In5GaP4Sb2 (Pm) by PET-OMAD-S (machine-learned potential) (remark: without LO-TO splitting) => highest optical phonon frequency at Γ 332 cm^-1
monoclinic Sr6LiMgIn4 (C2/m, monoclinic), -0.5% uniaxial strain along [100] by HISS => calculated energy band gap 0.00 eV
tetragonal V3Pd2Pt (P4/mmm, tetragonal) by mBEEF (remark: doubtful: the pseudopotential, basis or grid may have caused an error) => atomic volume 13.6 A^3/atom
GaAl4N5 (I-4), +3% uniaxial strain along [110], other dimensions held by PBEsol+D3(BJ) => calculated energy band gap 3.08 eV
monoclinic Sr2AgCd (P21/m, monoclinic) by r2SCAN => bulk modulus B 27 GPa
M'-LuTaO4 (P2/c), +2% biaxial strain in the (100) plane by mBJ (remark: doubtful) => electron effective mass m* 2.76 m0
Pb2TiO4 (I4/mmm) by PBEsol => atomic volume 13.8 A^3/atom
orthorhombic AlNi5 (Cmmm, orthorhombic) by r2SCAN => magnetization M 0.37 μB per atom
monoclinic ordered AgI2Br0.5Cl0.5 (Pm, monoclinic) by PBEsol => ΔE_f -0.37 eV/atom
tetragonal CoPtRu2Al4 (P4mm, tetragonal), on the lattice of CoPtNi2Al4 by PBEsol => electronic density of states near the Fermi level (within about 0.2 eV) 0.490 states/eV per atom
triclinic ordered Ni5Se0.5S3.5 (P1, triclinic) by r2SCAN => electronic density of states near the Fermi level (within about 0.4 eV) 0.517 states/eV per atom
monoclinic LaO2 (C2/m, monoclinic) by PBEsol => ΔE_f -3.02 eV/atom
tetragonal SrPt2P2 (I4/mmm, tetragonal) by HSE06 => ΔE_f -0.83 eV/atom
1T-niobium disulfide, -1.5% uniaxial strain along [0001], other dimensions held by HSE06+D3(BJ) => electronic density of states near the Fermi level (within about 0.2 eV) 0.464 states/eV per atom, mean Fermi velocity ⟨v_F⟩ 6.147 10⁵ m/s
orthorhombic ordered GeSe0.25Te0.75 (Pmc21, orthorhombic), +3% biaxial strain in the (001) plane, other dimensions held by HSE03 => calculated minimum direct band gap 0.760 eV
tetragonal Y2Fe2O5 (P42/m, tetragonal) by HSE06 => largest local magnetic moment (spin contribution) 1.942 μB
CrAsS2 (C2/m) by HSE06 => electronic density of states near the Fermi level (within about 0.4 eV) 0.156 states/eV per atom, largest local magnetic moment (spin contribution) 2.886 μB
CdHgZn2Te4 (Pm), +1.2% biaxial strain in the (001) plane by HSE06 => electron effective mass m* 0.08 m0
CaCoCuSi2 (I-4m2) by PBEsol => ΔE_f -0.50 eV/atom
carbon dioxide-I, at 1 GPa by PBEsol+D3(BJ) => calculated energy band gap 6.87 eV
tetragonal ordered Cs1.5Rb0.5Se (P-4m2, tetragonal) by SevenNet-l3i5 (machine-learned potential) => ΔE_f -1.08 eV/atom
Ti3VC3 (Cmcm) by HISS => calculated energy band gap 0.00 eV
Sc2Ni9Ga (P4/mmm) by LDA => electronic density of states near the Fermi level (within about 0.4 eV) 1.031 states/eV per atom, near-E_F spin polarization -13.97 %, largest local magnetic moment (spin contribution) 0.235 μB
tetragonal Cs2RhBr5 (P4/mmm, tetragonal) by PBEsol => ΔE_f -1.25 eV/atom
delafossite PdCoO2 (R-3m, rhombohedral), -2% uniaxial strain along [0001] by MACE-MPA-0 (machine-learned potential) => atomic volume 10.9 A^3/atom
tetragonal MnFeZn2 (I4/mmm, tetragonal), at 3 GPa by PBEsol+DMFT => max. long-lived d moment (PM state) 3.086 μB, instantaneous d-shell moment (maximum over sites) 3.313 μB
TaNb4TiC3 (Cm) by SevenNet-0 (machine-learned potential) => bulk modulus B 203 GPa
tetragonal FePdSb (P4/nmm, tetragonal) by PBEsol => atomic volume 16.3 A^3/atom
monoclinic Ni3Au3Sn2 (Pm, monoclinic) by vdW-DF-cx (remark: doubtful: it includes the strain energy of another functional's geometry) => ΔE_f -0.02 eV/atom
MnPbSb2O8 (Cmmm) by PBEsol => lowest q = 0 optical phonon frequency ν_opt (minus sign if imaginary) 87.06 cm^-1
cubic krypton (Fm-3m, cubic) by DD-RSH-CAM => calculated minimum direct band gap 12.54 eV [experiment: Kr (solid, Fm-3m): band gap = 11.62 eV (4.2 K, exciton absorption series limit)]
rhombohedral Ba2BiSbO6, +1% biaxial strain in the (0001) plane, other dimensions held by r2SCAN => calculated minimum direct band gap 3.190 eV